{"formula": "hafnium oxide", "sg": "Pca21, no. 29", "case": "Hf-site Si paired with O-site C, charge +1, spin 1/2, on the O site with 4 Hf at a mean 2.18 Å, about C1 symmetry, nucleus: O with 3 Hf at 2.07 to 2.13 Å, 2.67 Å from the atom with the most spin", "xc": "HSE06", "remark": "the electron may be partly the host's own", "¹⁷O A_iso [MHz]": -21.1, "anisotropic part b of the ¹⁷O hyperfine interaction (A∥ = a_iso + 2b) [MHz]": -4.93, "eQV_zz/h at the ¹⁷O nucleus [MHz]": 1.80, "asymmetry parameter η": 0.57, "atomic spin population (Voronoi partitioning) [electrons]": 0.033, "s-projected spin magnetization within the atom's PAW sphere [electrons]": 0.002}
{"formula": "m-zirconia", "case": "Zr-site Ta paired with Zr-site Al, charge +1, spin 1/2, about C1 symmetry, nucleus: O with 3 Zr at 2.04 to 2.18 Å, 2.98 Å from the atom with the most spin", "xc": "PBEsol on HSE06 geometries", "remark": "a lower, rearranged state exists", "¹⁷O A_iso [MHz]": -1.98, "anisotropic part b of the ¹⁷O hyperfine interaction (A∥ = a_iso + 2b) [MHz]": -5.37, "eQV_zz/h at the ¹⁷O nucleus [MHz]": -0.91, "atomic spin population (Voronoi partitioning) [electrons]": 0.033}
{"formula": "theta-alumina", "case": "Al-site Mg, charge +1, spin 1, on the Al site with 6 O at a mean 1.93 Å, about Cs symmetry, nucleus: O with 3 Al at 1.77 to 1.90 Å, 3.06 Å from the atom with the most spin", "xc": "DD-PBE0 on HSE06 geometries", "¹⁷O A_iso [MHz]": -2.35, "anisotropic part b of the ¹⁷O hyperfine interaction (A∥ = a_iso + 2b) [MHz]": -2.01, "eQV_zz/h at the ¹⁷O nucleus [MHz]": 2.45, "atomic spin population (Voronoi partitioning) [electrons]": 0.025}